We ran optB88-vdW//rev-vdW-DF2 on the elementary step RhF4* → RhF3* + F* at the Al/Rh-terminated (110) surface of RhAl (remark: this method puts whole depositions too far uphill) and found that its reaction energy with each species adsorbed separately is 0.63 eV.
We ran scalar-relativistic PBE0 on a free pair of neutral selenium and molybdenum atoms (lowest-energy electronic solution found, vs. two non-interacting atoms) (remark: not checked against measurements) and found that its interatomic potential at 0.3 Å is 8975.9 eV, its interatomic potential at 0.35 Å is 5998.5 eV, its interatomic potential at 0.4 Å is 4170.3 eV, its interatomic potential at 0.45 Å is 3026.6 eV, its interatomic potential at 0.5 Å is 2196.8 eV and its interatomic potential at 0.6 Å is 1163.7 eV.
When HfAg (space group P4/nmm) (r2SCAN-relaxed structure) is calculated with r2SCAN with spin–orbit coupling + Boltzmann transport with a constant mean free path (remark: not checked against measurements), the transverse ordinary magnetoresistance Δρ/ρ_0 (three-axis mean, B × mean free path = 100 T·nm) is 0.78 %, the transverse ordinary magnetoresistance Δρ/ρ_0 (three-axis mean, B × mean free path = 1000 T·nm) is 24 %, the orbital Δρ_∥/ρ_0 averaged over three axes at Bℓ = 100 T·nm is 0.31 % and the orbital Δρ_∥/ρ_0 averaged over three axes at Bℓ = 1000 T·nm is 9.5 %.
We ran ωB97M-V/SMD//B3LYP-D4 on the third transition state in the aqueous cleavage of the Ge-O bond of GeF3-OSiH3 (a cluster model of SiGe's oxide) by HF with H3O⁺ (3 further explicit waters, etchant at 1 mol/L, its parts already together, associative path; at this point: H transfer) and found that its Wiberg bond order (WBO) of the germanium–oxygen bond to the leaving group is 0.50, its IAO charge on the central Ge atom is 1.87 e and its leaving-oxygen IAO charge is -0.87 e.